Calculated properties

## Ce₂HoYN₄ (No. 10)
r2SCAN meta-GGA results
formation energy: -1.83 eV/atom

## HfAgZn (No. 129)
r2SCAN meta-GGA results
formation energy: -0.10 eV/atom

## Ni3Au4 (I4/mmm)
r2SCAN meta-GGA results
formation energy: 0.09 eV/atom

## Rh4Pt3Sn (C2/m)
r2SCAN meta-GGA results
formation energy: -0.14 eV/atom

## C₁₆H₁₆Cl₂GaNO₃ (No. 2)
r2SCAN+rVV10 results
formation energy: -0.23 eV/atom

## LaPd₄Sb₂ (No. 136)
r2SCAN meta-GGA results
formation energy: -0.78 eV/atom

## LaCo₆Ge₆ (No. 191)
r2SCAN meta-GGA results
formation energy: -0.11 eV/atom

## Sc₆MnRh₅ (No. 71)
r2SCAN meta-GGA results
formation energy: -0.88 eV/atom